We ran r²SCAN + Boltzmann transport on H adatom on fcc Cu(100), one per surface cell (A = 102 Å² per surface cell) (remark: this method missed its lab check) and found that its diffuseness 1 - p of electron scattering (share of drift momentum lost, 0 if specular) is 0.192, its added resistivity times thickness per surface of a thick film is 2.19 μΩ cm nm, its diffuse-scattering cross-section per defect is 19.0 Å² and its rise in resistivity times thickness over the clean surface's, scaled to one defect per nm² is 2.16 μΩ cm nm.
We ran transition-state theory on RPBE//r²SCAN+rVV10 on the etch step (*Si)2(*SiH)Si(NH2) + HF(g) + H2O(g) → (*Si)2(*SiH)SiF + H2O(g) + NH3(g) (HF replacing NH2, with H2O as the proton's relay) on Si(100)-(2×1) surface with one NH2 and one H per dimer (all NH2 on the same side of the dimer row) (cell area 1.18 nm²) (remark: r2SCAN+rVV10 missed its lab check on barriers) and found that its log10 of the rate constant of crossing the barrier in s⁻¹ (from the adsorbed state, 25 °C) is 6.4, its log10 of the rate constant of crossing the barrier in s⁻¹ (from the adsorbed state, 250 °C) is 9.0 and its log10 of the rate constant of crossing the barrier in s⁻¹ (from the adsorbed state, 600 °C) is 10.4.
When the second transition state in the aqueous oxidation of the Al-Sb bond of Al(OH)2(H2O)-SbH2 (a cluster model of AlSb) by H2O2 (3 further explicit waters, etchant at 1 mol/L, multistep oxidation; at this point: 3 H transfers) is calculated with B3LYP-D4/C-PCM, the Al-Sb distance (bond to the leaving group) is 2.719 Å and the magnitude of the imaginary frequency is 681 cm-1.
We ran HSE06 (partly with r²SCAN force constants) + T-matrix and Boltzmann transport on substitutional Pd on the C site (PdC) in 4H-SiC (4H structure, h site of the C sublattice, defect charge +2, scattering by free carriers omitted, mean over directions) (remark: the same calculation in r2SCAN missed its lab check on dopants that give free carriers; the defect's scattering is probably a little low; from a small supercell, whose images affect the defect strongly) and found that its threshold defect concentration (lowering the lattice thermal conductivity at 300 K by 10%) is 3.1e+18 cm⁻³ and its threshold defect concentration (lowering the lattice thermal conductivity at 300 K by 50%) is 4.9e+19 cm⁻³.
When the gas-phase reaction Bi(NEt2)3 + NH3 → Bi(NH2)(NEt2)2 + HNEt2 is calculated with ωB97M(2)//PBE0-D3(BJ) (remark: not checked against measurements), the reaction enthalpy at 298 K is 6.7 kJ/mol.
When gaseous SiF(NH2)3 (name: triaminofluorosilane) is calculated with ωB97X-D3(BJ), the Si-F distance is 1.610 Å, the shortest Si-N distance (center to ligand) is 1.698 Å, the longest Si-N distance (center to ligand) is 1.709 Å, the smallest F-Si-N angle is 103 degrees, the largest F-Si-N angle is 118 degrees and the smallest N-Si-N angle is 106 degrees.
We ran BEEF-vdW on rev-vdW-DF2 geometries on an ordered monolayer of the amine C18H39N (R-NH2 → RNH2*, R = octadecyl) on unmodified TiN (100) surface (remark: this kind of calculation missed its lab check) and found that its packing density with the lowest energy per molecule (out of 3.2, 3.74 and 4.48) is 4.48 molecules/nm².
When a substitutional F atom (FC) in diamond (C) (M_tot = 0 μ_B at q = +1, M_tot = 1 μ_B at q = 0) is calculated with DD-r²SCAN (remark: such values missed their lab check), the relaxation energy (charge +1, from the geometry of charge 0) is 0.18 eV, the Huang Rhys factor (charge +1, from the geometry of charge 0) is 3.8, the effective phonon energy (charge +1, along the +1/0 configuration coordinate) is 47 meV, the relaxation energy (charge 0, from the geometry of charge +1) is 0.35 eV, the Huang Rhys factor (charge 0, from the geometry of charge +1) is 5.5 and the effective phonon energy (charge 0, along the +1/0 configuration coordinate) is 64 meV.
We ran HSE06 on interstitial Ru (Ru_i) in anatase (TiO2) (remark: a lower state may be missing; a further charge may be stable; this method missed its lab check) and found that its lowest stable charge is 0.00 e.
When gaseous SiMe3(hfac) (hfac: hexafluoroacetylacetonato) is calculated with PBE0-D3(BJ), the dipole moment is 2.51 D, the HOMO energy is -8.15 eV, the calculated HOMO-LUMO gap is 5.50 eV, the zero-point energy is 468.5 kJ/mol, the standard entropy at 298 K is 601 J/(mol K) and the harmonic wavenumber of the strongest infrared band is 1239 cm-1.
We ran ωB97X-D3(BJ) on gaseous Ta((CH3)3CN)(N(CH3)2)2(SiH3) and found that its dipole moment is 3.64 D.
When an In atom (neighbours O at 2.04, 2.07, 2.08 and 2.10 Å; nearest metal Ga at 3.14 Å; 2.22 Å from the defect) at an O vacancy (charge +2; the missing O was bonded to 2 In and 1 Ga; nearest metals In at 2.2 Å, In at 2.4 Å, Ga at 2.8 Å, Ga at 3.1 Å and Ga at 3.4 Å) in indium gallium oxide (amorphous, 1 In per 1 Ga) is calculated with HSE06 ΔSCF on r²SCAN geometries (remark: not checked against measurements; a learned potential made the glass; includes a lasting rearrangement of the glass; without the cell's charged background, about 0.2 eV higher per unit of positive charge), the core-level In 3d binding-energy shift (relative to its element's mean in the defect-free film) is 0.71 eV.
When ZnMe2 adsorbed on hydroxylated bixbyite In2O3(111), with 3.4 bridging OH per nm² (molecular adsorption, coverage 0.56 nm⁻²) is calculated with RPBE-D3//r²SCAN+rVV10 (remark: not checked against measurements; at best metastable, as a reacted form is lower in r2SCAN+rVV10), the adsorption energy (negative if bound) is -0.73 eV.
We ran transition-state theory on HSE06-D3(BJ)//r²SCAN+rVV10 on the reaction In (second layer) + Ge (top layer) → In (top layer) + Ge (second layer) (direct exchange between the top two layers; the two bonded atoms swap places directly, with no adatom or vacancy to help) on clean Si(001)-2×1, with its top layer of Ge (2.36 nm² cell) (remark: not checked against measurements) and found that its log10 of the rate constant of crossing the barrier in s⁻¹ (400 °C) is 6.8, its log10 of the rate constant of crossing the barrier in s⁻¹ (600 °C) is 8.2, its log10 of the rate constant of crossing the barrier in s⁻¹ (800 °C) is 9.1 and its log10 of the rate constant of crossing the barrier in s⁻¹ (1000 °C) is 9.7.
When gaseous AlH(NMe3) (name: hydrido(trimethylamine)aluminium) is calculated with r²SCAN-D4//ωB97X-D3(BJ) (remark: not checked against measurements), the vertical ionization energy is 6.34 eV and the adiabatic ionization energy is 6.00 eV.
When HfCp2Cl2 adsorbed on Co(0001), with a full layer of H in fcc hollows (molecular adsorption, coverage 1.19 nm⁻²) is calculated with r²SCAN+rVV10 (remark: not checked against measurements), the adsorption energy (negative if bound) is -0.76 eV.
We ran transition-state theory on r²SCAN+rVV10 on a single Ir adatom at a B step (with a triangular microfacet), with Ge in every second site of its edge, of Ir(111) (remark: this method missed its lab check on barriers; the adatom is metastable, as it's lower once it enters or rearranges the surface; the added element's arrangement is assumed) and found that its rate per path of hopping on the terrace (25 °C) is 7.4e+06 s⁻¹, its rate per path of hopping on the terrace (100 °C) is 9.4e+07 s⁻¹, its rate per path of hopping on the terrace (250 °C) is 1.7e+09 s⁻¹ and its rate per path of hopping on the terrace (400 °C) is 8.5e+09 s⁻¹.
We ran PBE0-D3(BJ)/SMD//B3LYP-D4 with no outer waters on the aqueous conversion of [MoOCl2(H2O)3] (distorted octahedral, singlet) to [MoCl2(OH)2(H2O)2] (octahedral, triplet) (balanced by liquid water) (remark: not checked against measurements) and found that its standard Gibbs energy change at 25 °C is -17.3 kJ/mol.
When the gas-phase dissociative electron attachment e⁻ + ZnMeEt → ZnEt + CH3⁻ is calculated with PBE0-D3(BJ)//ωB97X-D3(BJ) (remark: not checked against measurements), the thermochemical threshold energy at 0 K is 3.04 eV.
We ran PBE0-D3(BJ)//ωB97X-D3(BJ) on the gas-phase dissociative ionization e⁻ + In(EtCp)Me → In(EtCp) + CH3⁺ + 2 e⁻ (remark: not checked against measurements) and found that its thermochemical threshold energy at 0 K is 10.26 eV.
We ran r²SCAN ΔSCF on r²SCAN+rVV10 geometries on a Cl atom (in Cl2MoO; bonded to Mo) of the adsorbed product of the step MoO2Cl2 → MoOCl2* + O* on clean Ru(0001) surface (surface concentration Γ = 0.99 nm⁻²) (remark: not checked against measurements; the product may have lower forms) and found that its core-level Cl 2p3/2 binding-energy shift (relative to Cl bonded to Mo in gaseous MoO2Cl2, after adding the adsorbate-free surface's work function) is -3.45 eV, its initial-state part of the Cl 2p3/2 shift (relative to Cl bonded to Mo in gaseous MoO2Cl2, after adding the adsorbate-free surface's work function) is -0.98 eV and its final-state (screening) part of the Cl 2p3/2 shift (relative to Cl bonded to Mo in gaseous MoO2Cl2, after adding the adsorbate-free surface's work function) is -2.47 eV.
We ran ωB97M-V with measured sublimation enthalpies and rev-vdW-DF2's formation energy of the solid on the reaction Ti(CH3)2Cp2(g) + 2 SiCl4(g) + 8 H2(g) → TiSi2(s) + 6 C2H4(g) + 8 HCl(g) (remark: this method missed its lab check) and found that its reaction enthalpy at 298 K is 6.60 eV.
When an O atom (neighbours Ga at 1.78 Å (which has 4 O), In at 2.06 Å (5 O); 2.62 Å from the defect) at interstitial H (charge -1; as H on metal; nearest metals In at 1.8 Å, In at 1.9 Å, Ga at 2.7 Å, Ga at 3.2 Å and In at 3.4 Å) in amorphous In-Ga-Zn oxide (In:Ga:Zn = 2:2:1) is calculated with LAK ΔSCF on r²SCAN geometries (remark: not checked against measurements; a learned potential made the glass; usually not the lowest form at this charge; without the cell's charged background, about 0.2 eV higher per unit of positive charge), the core-level O 1s binding-energy shift (relative to its element's mean in the defect-free film) is -0.80 eV.
We ran r²SCAN + SOC + Boltzmann transport with a constant mean free path on Heusler LuNi2Sn (DFT-r2SCAN optimised crystal structure) (remark: the same calculation in r2SCAN missed its lab check) and found that its apparent carrier density from the size of the mean Hall coefficient at 295 K is 3.64 ×10²² cm⁻³ and its Hall mobility at 295 K per nm of mean free path is 1.31 cm²/(V s).
When gaseous GeH(NMe2)2 (name: bis(dimethylamido)hydridogermanium) is calculated with ωB97X-D3(BJ), the lowest Hirshfeld spin population on one dimethylamido ligand is 0.14 and the highest Hirshfeld spin population on one dimethylamido ligand is 0.21.
We ran HSE06 on V_O near the a-HfO2/a-In2O3 interface (at a depth of 0.5 Å in amorphous In2O3 from interface 2, with 1 Hf and 2 In nearest neighbors) (remark: one site in one model) and found that its net spin moment (charge state +1) is 1 μB, its shortest distance across the vacancy, In-In (charge state +1) is 3.35 Å and its largest Hirshfeld spin of one atom, on In (charge state +1) is 0.46 μB.
We ran RPBE//rev-vdW-DF2 on the reaction Ta(HCl)N* → TaN* + HCl* on N-terminated ε-TaN(10-11) (remark: freeing the products takes more than this barrier; only an estimate, as no saddle converged; a reactant or product has no intact minimum) and found that its activation barrier from the adsorbed reactant is 0.01 eV.
When an antiparallel bilayer of WSi2N4 on MoSi2N4 sliding from AbBcBbA BaAcAaB to AbBcBbA CbBaBbC stacking (sites lettered from the bottom, anions in capitals, strained to a common lattice) is calculated with optB86b-vdW (remark: not checked against measurements; sensitive to the choice of valence shells), the interlayer binding energy (in AbBcBbA BaAcAaB stacking) is 29.56 meV/Å², the sliding barrier (out of AbBcBbA BaAcAaB stacking) is 39.03 meV per unit cell, the sliding barrier per area (out of AbBcBbA BaAcAaB stacking) is 5.338 meV/Å², the sliding barrier (out of AbBcBbA CbBaBbC stacking) is 0.63 meV per unit cell and the peak interlayer shear stress (out of AbBcBbA BaAcAaB stacking) is 1110 MPa.
We ran ωB97M-V//ωB97X-D3(BJ) on the gas-phase dissociation (SiMe2OMe)2O⁺ (rearranged) → CH3Si(O)(CH3)OSi(CH3)2OCH3⁺ (rearranged) + CH3 (parent molecule: 1,3-dimethoxytetramethyldisiloxane) (remark: not checked against measurements) and found that its dissociation energy at 0 K is 0.25 eV.
We ran ωB97M-V/SMD//B3LYP-D4 on aqueous Si(OH)3-NHSi(CH3)3 (before any attack on the bond shown by the dash) and found that its Si-N Wiberg bond order (bond to the leaving group) is 0.82, its intrinsic atomic orbital charge on the central Si is 1.90 e, its intrinsic atomic orbital charge on the leaving N is -1.20 e, its HOMO energy is -9.479 eV and its LUMO energy (may be a diffuse state) is 0.678 eV.
We ran PBEsol ΔSCF on r²SCAN geometries on a Hf atom (bonded to 7 O at 2.05 to 2.35 Å; 3.1 Å into the amorphous HfO2 from the electrode's outer plane) in a stack of a-HfO2 between two W(110) contacts (6.2 extra O/nm²) (remark: atoms' shifts narrowly missed their lab check; one small model of the interface; the stack has a lower, rebuilt form; a final state screened by an electron from the metal, up to 1 eV under the poorly screened one; the oxide's binding energies are probably too high) and found that its difference of the Hf 4f binding energy from that of gaseous HfF4 (the solid's counted from the Fermi level, and the gas's from the vacuum level) is -8.54 eV.
We ran PBE0-D3(BJ) on gaseous [PbH2]2 and found that its shortest Pb-H distance (centre to ligand) is 1.845 Å, its longest Pb-H distance (centre to ligand) is 2.029 Å, its intrinsic atomic orbital charge on the central Pb is 0.32 e, its Bader charge on the central Pb is 0.75 e and its distance between the two central atoms is 3.254 Å.